sapphire (Al₂O₃), Be-on-Al substitution, charge 0, spin 1/2, about C1 symmetry, nucleus: Al with 6 O at 1.82 to 1.97 Å, 1.87 Å from the atom with the most spin by PBEsol on HSE06 geometries (remark: the isotropic part lacks core polarization) → isotropic ²⁷Al HFCC -19.4 MHz, axial part b of the aluminum-27 hyperfine interaction (A∥ = A_iso + 2b) 0.81 MHz
wurtzite AlN (space group P63mc), Sc on Al's site next to Si on Al's site, charge 0, spin 1/2, about C1 symmetry, nucleus: Al with 4 N at 1.86 to 1.91 Å, 5.29 Å from the atom with the most spin by DD-PBE0 on HSE06 geometries (remark: the isotropic part lacks core polarization) → isotropic ²⁷Al HFCC 31.3 MHz, axial part b of the aluminum-27 hyperfine interaction (A∥ = A_iso + 2b) 1.53 MHz